We ran transition-state theory on r2SCAN+rVV10 on the reaction Ru(C6H6)(chd·H)* + H2 → RuH(C6H6)* + chd·H2 on amorphous WO3 with 4.1 OH per nm² (a model of tungsten's native oxide), carrying the product of O-H* + Ru(C6H6)(chd) → O-Ru(C6H6)(chd·H)* (at a gas pressure of 10 Pa, in a 1.46 nm² simulation cell) (remark: not checked against measurements; a lower path may exist; one patch of a glass that a learned potential made; other bonds change too; with estimated vibrations) and found that its log10(net TOF / s⁻¹) at 150 °C, without competing reactions is -2.6, its log10(net TOF / s⁻¹) at 250 °C, without competing reactions is -1.3, its log10(net TOF / s⁻¹) at 350 °C, without competing reactions is -0.4 and its log10(net TOF / s⁻¹) at 450 °C, without competing reactions is 0.3. When the reaction Ge2H6 → GeH2(GeH3)* + H* on a-HfO2 with an OH site density of 6.7 sites/nm² (at a gas pressure of 10 Pa, in a 1.19 nm² simulation cell) is calculated with transition-state theory on optB88-vdW//r2SCAN+rVV10 (remark: r2SCAN+rVV10 missed its lab check on sticking probabilities; one patch of a glass that a learned potential made; other bonds change too; the product can fall back, so it assumes a further step that takes 1 s; the product is barely a minimum; with estimated vibrations), the log10(net TOF / s⁻¹) at 150 °C, without competing reactions is -22.4, the log10(net TOF / s⁻¹) at 250 °C, without competing reactions is -20.6, the log10(net TOF / s⁻¹) at 350 °C, without competing reactions is -19.4 and the log10(net TOF / s⁻¹) at 450 °C, without competing reactions is -18.5. When the reaction [C2H3O2]* + Ru(C6H6)(chd) → [C2H3O2]Ru(C6H6)* + chd (Ru(C6H6)(chd) = (benzene)(1,3-cyclohexadiene)ruthenium) at a full inhibitor layer of acetic acid (bound by AcOH + OH* → C2H3O2* + H2O; 0.7 per nm²) on SiOCH, modeled as methylated amorphous SiO2 with 2.8 Si-CH3 and 1.4 OH per nm² (at a gas pressure of 10 Pa, in a 1.45 nm² simulation cell) is calculated with transition-state theory on r2SCAN+rVV10 (remark: not checked against measurements; from a constrained structure, not a true saddle; one patch of a glass that a learned potential made; the products lie above the transition state; the separated products may be too high; the slab may have a lower form; with estimated vibrations), the log10(net TOF / s⁻¹) at 150 °C, without competing reactions is -35.9, the log10(net TOF / s⁻¹) at 250 °C, without competing reactions is -28.5 and the log10(net TOF / s⁻¹) at 350 °C, without competing reactions is -23.9. We ran transition-state theory on r2SCAN+rVV10 on the reaction [C4H11O3Si]H* + HfCp(NMe2)3 → [C4H11O3Si]Hf(C5H5)(NMe2)2* + HNMe2 (HfCp(NMe2)3 = (cyclopentadienyl)tris(dimethylamido)hafnium) at a full inhibitor layer of butyltrihydroxysilane (bound by Si(nBu)(OH)3 → SiC4H11O3* + ½ H2; 5.4 per nm²), less one molecule per cell, on bare Cu(111) (1.48 nm² cell, gas at 10 Pa) (remark: not checked against measurements; from a constrained structure, not a true saddle; the final products' energy is unknown; the reference layer relaxed to a lower form; with estimated vibrations) and found that its log10(net TOF / s⁻¹) at 150 °C, without competing reactions is -27.7, its log10(net TOF / s⁻¹) at 250 °C, without competing reactions is -22.9 and its log10(net TOF / s⁻¹) at 350 °C, without competing reactions is -19.6. When the reaction [C5H6O2]H* + Ru(EtCp)(dmpd) → [C5H6O2]Ru(EtCp)* + Hdmpd (Ru(EtCp)(dmpd) = (2,4-dimethylpentadienyl)(ethylcyclopentadienyl)ruthenium) at a full inhibitor layer of acetylacetone (enol) (bound by Hacac → C5H7O2* + ½ H2; 2.5 per nm²), less one molecule per cell, on clean (0001) surface of ruthenium (at a gas pressure of 10 Pa, in a 1.57 nm² simulation cell) is calculated with transition-state theory on rev-vdW-DF2//r2SCAN+rVV10 (remark: not checked against measurements; with estimated vibrations), the log10(net TOF / s⁻¹) at 150 °C, without competing reactions is -16.6, the log10(net TOF / s⁻¹) at 250 °C, without competing reactions is -13.3 and the log10(net TOF / s⁻¹) at 350 °C, without competing reactions is -11.2. When the reaction N-H* + HfCl4 → N-HfCl3* + HCl at a full inhibitor layer of (3-aminopropyl)triethoxysilane (bound by APTES → SiC9H22NO3* + H*; 1.7 per nm²) on amorphous Si3N4 with 4.3 NH2 and 4.3 NH per nm² (1.16 nm² cell, gas at 10 Pa) is calculated with transition-state theory on HSE06-D3(BJ)//r2SCAN+rVV10 (remark: not checked against measurements; its edge-sharing tetrahedra may be unusually reactive; one patch of a glass that a learned potential made; other bonds change too; the reference layer relaxed to a lower form; the slab has a lower form; with estimated vibrations), the log10(net TOF / s⁻¹) at 150 °C, without competing reactions is -5.4, the log10(net TOF / s⁻¹) at 250 °C, without competing reactions is -1.6 and the log10(net TOF / s⁻¹) at 350 °C, without competing reactions is 1.0. When the reaction [C6H6N]* + ZrCp(NMe2)3 → NMe2* + [C6H6N]Zr(C5H5)(NMe2)2 (ZrCp(NMe2)3 = (cyclopentadienyl)tris(dimethylamido)zirconium) at a full inhibitor layer of aniline (bound by aniline → C6H6N* + ½ H2; 4.5 per nm²) on clean TiN(100) surface (at a gas pressure of 10 Pa, in a 1.78 nm² simulation cell) is calculated with transition-state theory on rev-vdW-DF2//r2SCAN+rVV10 (remark: not checked against measurements; from a constrained structure, not a true saddle; its electronic state is in doubt; the final products' energy is unknown; with estimated vibrations), the log10(net TOF / s⁻¹) at 150 °C, without competing reactions is -71.7, the log10(net TOF / s⁻¹) at 250 °C, without competing reactions is -59.3 and the log10(net TOF / s⁻¹) at 350 °C, without competing reactions is -50.9. When the reaction Ru(C6H6)(chd·H)* + H2 → Ru(chd·H)(H2)* + C6H6 (with the co-reactant's H-H bond parted) on O-Ru(C6H6)(chd·H)*-modified a-Al2O3 (7.2 OH per square nanometre), the chemisorbed product of O-H* + Ru(C6H6)(chd) → O-Ru(C6H6)(chd·H)* (at a gas pressure of 10 Pa, in a 1.11 nm² simulation cell) is calculated with transition-state theory on optB88-vdW//r2SCAN+rVV10 (remark: not checked against measurements; a higher saddle may lie on the way; a lower path may exist; one patch of a glass that a learned potential made; the slab has a lower form; with estimated vibrations), the log10(net TOF / s⁻¹) at 150 °C, without competing reactions is -6.5, the log10(net TOF / s⁻¹) at 250 °C, without competing reactions is -4.5, the log10(net TOF / s⁻¹) at 350 °C, without competing reactions is -3.1 and the log10(net TOF / s⁻¹) at 450 °C, without competing reactions is -2.1. When the reaction Si-H* + MoOCl4 → Si-Cl* + MoHOCl3 on Si(100) (2×1) reconstructed surface with every dimer atom capped by one H (at a gas pressure of 10 Pa, in a 1.18 nm² simulation cell) is calculated with transition-state theory on rev-vdW-DF2//r2SCAN+rVV10 (remark: this method missed its lab check on sticking probabilities; an electron probably moves on adsorption), the log10(net TOF / s⁻¹) at 150 °C, without competing reactions is -2.1, the log10(net TOF / s⁻¹) at 250 °C, without competing reactions is -1.8, the log10(net TOF / s⁻¹) at 350 °C, without competing reactions is -1.6 and the log10(net TOF / s⁻¹) at 450 °C, without competing reactions is -1.4. When the reaction MoCl5 → MoCl4* + Cl* at a full inhibitor layer of (dimethylamino)trimethylsilane (bound by SiMe3(NMe2) → SiC3H9* + C2H6N*; 1.2 per nm²), less one molecule per cell, on (2×1) oxygen-covered W(110) surface (½ ML in threefold sites) (at a gas pressure of 10 Pa, in a 1.70 nm² simulation cell) is calculated with transition-state theory on optB88-vdW//r2SCAN+rVV10 (remark: not checked against measurements; from a constrained structure, not a true saddle; other bonds change too; the product can fall back, so it assumes a further step that takes 1 s; with estimated vibrations), the log10(net TOF / s⁻¹) at 250 °C, without competing reactions is 4.1, the log10(net TOF / s⁻¹) at 400 °C, without competing reactions is 3.6 and the log10(net TOF / s⁻¹) at 550 °C, without competing reactions is 3.0. When the reaction MoO2Cl2 → MoO2Cl* + Cl* at a full inhibitor layer of butylphosphonic acid (bound by BuPO3H2 → PC4H10O3* + ½ H2; 4.8 per nm²), less one molecule per cell, on clean (111) surface of platinum (at a gas pressure of 10 Pa, in a 1.67 nm² simulation cell) is calculated with transition-state theory on rev-vdW-DF2//r2SCAN+rVV10 (remark: not checked against measurements; an unconfirmed saddle; the product can fall back, so it assumes a further step that takes 1 s; the reference layer relaxed to a lower form; with estimated vibrations), the log10(net TOF / s⁻¹) at 250 °C, without competing reactions is -4.2, the log10(net TOF / s⁻¹) at 400 °C, without competing reactions is -5.9 and the log10(net TOF / s⁻¹) at 550 °C, without competing reactions is -7.2. We ran transition-state theory on optB88-vdW//r2SCAN+rVV10 on the reaction C3H9OSi* + H* → C3H10OSi at a full inhibitor layer of (dimethylamino)trimethylsilane (bound by SiMe3(NMe2) + H* → SiC3H9* + C2H7N; 2.8 per nm²) on w-CoO(0001) with a bridging OH density of 5.7 × 10¹⁴ cm⁻² (Co native oxide model) (A = 1.40 nm² per cell) (remark: r2SCAN+rVV10 missed its lab check on layers' densities and losses; the saddle may be that of another motion; this method nearly closes the oxide's gap) and found that its log10(net TOF / s⁻¹) at 150 °C, without competing reactions is -5.3, its log10(net TOF / s⁻¹) at 250 °C, without competing reactions is -0.7, its log10(net TOF / s⁻¹) at 350 °C, without competing reactions is 2.3 and its log10(net TOF / s⁻¹) at 450 °C, without competing reactions is 4.5. We ran transition-state theory on HSE06-D3(BJ)//r2SCAN+rVV10 on the reaction MoCl5 → MoCl4* + Cl* at a full inhibitor layer of acetylacetone (enol) (bound by Hacac + OH* → C5H7O2* + H2O; 3.1 per nm²), less one molecule per cell, on amorphous Ta2O5 with 4.7 OH per nm² (1.27 nm² cell, gas at 10 Pa) (remark: not checked against measurements; a product has no bond to the surface, and might desorb; from a constrained structure, not a true saddle; one patch of a glass that a learned potential made; other bonds change too; the product can fall back, so it assumes a further step that takes 1 s; the reference layer relaxed to a lower form; the slab has a lower form; with estimated vibrations) and found that its log10(net TOF / s⁻¹) at 550 °C, without competing reactions is 0.5. We ran transition-state theory on r2SCAN+rVV10 on the reaction MoO2Cl2 → MoO2Cl* + Cl* at a full inhibitor layer of aniline (bound by aniline → C6H6N* + ½ H2; 3.9 per nm²), less one molecule per cell, on (2×1) oxygen-covered Mo(110) surface (½ ML in threefold sites) (at a gas pressure of 10 Pa, in a 1.82 nm² simulation cell) (remark: not checked against measurements; a higher saddle may lie on the way; the inhibitors move aside, over an unknown barrier; the product can fall back, so it assumes a further step that takes 1 s; with estimated vibrations) and found that its log10(net TOF / s⁻¹) at 250 °C, without competing reactions is -6.1, its log10(net TOF / s⁻¹) at 400 °C, without competing reactions is -4.9 and its log10(net TOF / s⁻¹) at 550 °C, without competing reactions is -5.3.